formula	symmetry	case	theory	remark	result
LaYSi₂O₇	C2/m	C2 order with 67% unlike pairs	WC	doubtful: it includes the strain energy of another functional's geometry	energy difference ΔE with respect to the C2 arrangement having 100% dissimilar-atom pairs 0.770 meV/atom
Mg4STe3	P3m1	-	DFT-r2SCAN	without LO-TO splitting	highest phonon wavenumber at q = 0 (without LO–TO splitting) 370 1/cm
Ti₃Ru₂In₃	P6̄2m	-	DFT-r2SCAN	-	volume per atom 17.6 Å³ per atom
C₂Cl₄N₃P	Cmcm	-0.5% biaxial strain in the (001) plane	HSE06+D3	-	volume per atom 20.4 Å³ per atom
KLuTe₄	P4/nbm	-	DFT-r2SCAN	-	isotropic shear modulus μ (Hill approximation) 18.31 GPa; Young's modulus E in the Hill approximation 45.62 GPa; elastic tensor component C11 66.60 GPa; elastic tensor component C12 44.90 GPa; elastic tensor component C13 9.59 GPa
Ti₂Se	P6₃/mmc	-	optPBE-vdW	-	density of states N(E) averaged over approximately EF ± 0.2 eV 0.712 states/eV per atom
CoNi	Pmma	-	MACE-MPA-0 (machine-learned potential)	-	volume per atom 10.9 Å³ per atom
CuBS₂	P2₁	-0.75% uniaxial strain along [001]	DFT-PBEsol	-	hole effective mass (harmonic mean over directions) 1.316 mₑ; strain-induced change in total energy 0.434 meV/atom; σ (uniaxial, tension positive) -1.162 GPa
SrCa₇Ni₄	P1	+4.5% biaxial strain in the (100) plane	MACE-MPA-0 (machine-learned potential)	-	volume per atom 31.5 Å³ per atom
K₂MgZrSe₃S	C2/m	C2/m order with 44% unlike pairs	DFT-PBEsol	-	volume per atom 24.9 Å³ per atom
TlNa₂Bi	Pmmn	-	PET-MAD-S 1.6 (machine-learned potential)	-	isotropic shear modulus μ (Hill approximation) 11.84 GPa; Young's modulus E in the Hill approximation 29.73 GPa; Hill-averaged Poisson ratio 0.256; polycrystalline longitudinal sound velocity 2.314 km s⁻¹; speed of sound (shear waves, polycrystal) 1.326 km s⁻¹; θD from elastic constants 143.9 K
Pb3Ag2Zn2P4	P-3m1	-	v2-sregTM	-	density of states N(E) averaged over approximately EF ± 0.4 eV 0.166 states/eV per atom